wurtzite GaN (P63mc), Mn on Ga's site next to interstitial F, charge 0, spin 3/2, about Cs symmetry, nucleus: Ga with 4 N at 1.94 to 1.98 Å, 3.22 Å from the atom with the most spin, mean of 2 alike by DD-PBE0 on HSE06 geometries => quadrupole coupling eQVzz/h of ⁶⁹Ga 8.49 MHz, net spin on the atom (in its Voronoi cell) 0.007 electrons